Simulation summary

formula, space group, system, functional, remark, ²⁹Si a_iso [MHz], anisotropic part b of the silicon-29 hyperfine interaction (where A∥ = a + 2b) [MHz]
4H-silicon carbide, No. 186, "interstitial F atom paired with a vanadium-for-Si substitution, 4H polytype, charge -1, spin 1/2, on the hexagonal site of Si, about Cs symmetry, nucleus: Si with 1 F at 1.88 Å and 4 C at 1.91 to 1.94 Å, 3.08 Å from the atom with the most spin, mean of 2 alike", DD-PBE0 on HSE06 geometries, a mean over unlike nuclei or directions; the isotropic part lacks core polarization, -27.4, -1.89